DFT results

A (1 0 0)-oriented surface of NiBe3 (Fm-3m) (treated as non-magnetic) was studied in r²SCAN, where its surface energy equals 2.36 J/m2.
Within r²SCAN, a (1 1 1)-oriented surface of Co3CdN (Pm-3m) is found to have a surface energy of 1.54 J/m2.
A (1 0 0)-oriented surface of Tl4MoO5 (P2_13) was studied in r²SCAN, where its surface energy equals 0.07 J/m2.
A (01-12)-oriented surface of Al2Cr2V2O9 (P-3c1) was studied in r²SCAN, where its surface energy equals 1.47 J/m2.